Simulation summary

Compound; Space group; Functional; Result
C24H36N2O6; P-1; r2SCAN+rVV10; "number of 2p electrons per carbon atom in filled states 2.8; centre of gravity of the occupied C 2p states with respect to the top of the valence band -4.65 eV; number of 1s electrons per hydrogen atom in filled states 0.6; centre of gravity of the occupied H 1s states with respect to the top of the valence band -5.69 eV; number of 2p electrons per oxygen atom in filled states 4.9; centre of gravity of the occupied O 2p states with respect to the top of the valence band -3.08 eV"
PdBiSbO₆; #149; DFT (r2SCAN); "pressure derivative of the band gap -20.9 meV/GPa; calculated V(dE_g/dV) 3.04 eV; bulk modulus −V(∂P/∂V) 145 GPa"